Q: What does HSE06 hybrid DFT give for Fe2B2O5 in P-1?
A: The largest site-resolved magnetic moment is 3.43 μ_B, the saturation magnetization is 0.00 T and the energy by which FM order is favored over the best competing order is -4 meV per magnetic atom.